Crystal	Space group	System	Theory	Remark	Result
rutile MgF2	-	Li interstitial (Li_i), at the chemical-potential limit giving the lowest formation energy, Δμ(Li) = -0.59 eV (elemental reference)	r2SCAN with HSE06 band edges	a lower state may be missing; not checked against measurements	formation energy at the VBM for charge state +1 -6.14 eV; defect formation energy E^f for a mid-gap Fermi level -1.40 eV
2H-WS2	P63/mmc	interstitial P, in the growth that favours it most, with chemical potentials relative to the elements of 0 eV for P	r2SCAN+rVV10 with HSE06 band edges	a lower state may be missing; not checked against measurements	formation energy at the VBM for charge state +1 3.99 eV; formation energy at the VBM for charge state -1 3.88 eV; defect formation energy E^f for a mid-gap Fermi level 3.09 eV